We ran HSE06 on an O–Hf defect pair (O_i–Hf_Si) in beta-N4Si3 and found that its trap level E_t − E_v (0/-2) is 2.34 eV and its trap depth E_c − E_t (0/-2) is 3.44 eV.

When a missing S atom (v_S) in tetragonal Cd3Mg2S4Te (#119) (Wyckoff position 4f (0, 0.5, 0.64)) is calculated with HSE06 (remark: further charges may be stable), the trap level E_t − E_v (+2/0) is 0.69 eV and the trap depth E_c − E_t (+2/0) is 1.08 eV.